B2GP-PLYP-D3(BJ)//ωB97X-D3(BJ) gives the gas-phase dissociative ionization e⁻ + Hacac → CH3C(OH)CHCO + CH3⁺ + 2 e⁻ (parent molecule: acetylacetone (enol)) (remark: this method's mean absolute error is over its lab check's limit) a thermochemical threshold energy at 0 K of 13.46 eV.
B2GP-PLYP-D3(BJ)//ωB97X-D3(BJ) predicts that the reaction BOCl(g) + e⁻ → BO⁺(g) + Cl⁻(g) + e⁻ (remark: not checked against measurements) has a thermochemical threshold energy at 0 K of 14.64 eV.
CCSD(T)//ωB97X-D3(BJ) gives electron-impact cracking of ReO2Br gas to ReO2⁺ + Br + 2e⁻ (remark: not checked against measurements; some of this molecule's thresholds have a large triples correction; a ground state's spin is unsure) a thermochemical threshold energy at 0 K of 13.33 eV.
PBE0-D3(BJ)//ωB97X-D3(BJ) gives TaCl(OH)⁻ formation by electron attachment to gas-phase TaCl2(OH) with loss of a neutral chlorine atom (remark: not checked against measurements; a ground state's spin is unsure) a thermochemical threshold energy at 0 K of 3.90 eV.
ωB97M-V//ωB97X-D3(BJ) gives the gas-phase dissociative electron attachment e⁻ + RhMe(CO)4 → Rh(CO)4 + CH3⁻ (remark: not checked against measurements) a thermochemical threshold energy at 0 K of 1.99 eV.
ωB97M-V//ωB97X-D3(BJ) gives the electron-induced loss of a singly charged oxygen cation from gas-phase SeOF3 leaving neutral SeF3 and 2 free electrons (remark: not checked against measurements) a thermochemical threshold energy at 0 K of 16.37 eV.
B2GP-PLYP-D3(BJ)//ωB97X-D3(BJ) gives the gas-phase ion-pair formation e⁻ + Ga(NMe3) → Ga⁻ + NMe3⁺ + e⁻ (remark: not checked against measurements; an atom's spin-orbit lowering may be too small) a thermochemical threshold energy at 0 K of 8.09 eV.
ωB97M-V//ωB97X-D3(BJ) gives the reaction HC3N(g) + e⁻ → C2H(g) + CN⁻(g) (parent molecule: cyanoacetylene) (remark: not checked against measurements) a thermochemical threshold energy at 0 K of 2.71 eV.
r2SCAN-D4//ωB97X-D3(BJ) predicts that the gas-phase dissociative electron attachment e⁻ + Hf(CH2Ph)Cl3 → Hf(CH2Ph)Cl2⁻ (rearranged) + Cl (remark: not checked against measurements) has a thermochemical threshold energy at 0 K of 3.53 eV.
CCSD(T)//ωB97X-D3(BJ) gives the reaction Ta(SH)4(g) + e⁻ → Ta(SH)3⁺(g) + SH(g) + 2e⁻ (remark: not checked against measurements) a thermochemical threshold energy at 0 K of 10.72 eV.
B2GP-PLYP-D3(BJ)//ωB97X-D3(BJ) predicts that electron-impact cracking of FeH2(CO)4 gas to FeH(CO)4⁺ + H + 2e⁻ (remark: not checked against measurements) has a thermochemical threshold energy at 0 K of 11.68 eV.
PBE0-D3(BJ)//ωB97X-D3(BJ) predicts that the gas-phase dissociative electron attachment e⁻ + GeFI → GeF + I⁻ (remark: not checked against measurements) has a thermochemical threshold energy at 0 K of -0.03 eV.